{"formula": "interstitial B at the Σ5 (310)[001] symmetric tilt grain boundary in bcc Mo", "case": "one B atom per 0.31 nm² of GB area, tension normal to the GB at 0 K, lateral lattice parameters fixed, 52-site bicrystal, minimum width 5.2 Å, GB spacing 13 Å", "xc": "DFT-PBEsol", "remark": "not checked against measurements; too small to tell from the scatter between runs", "theoretical tensile strength change compared with the solute-free boundary [%]": 6.9}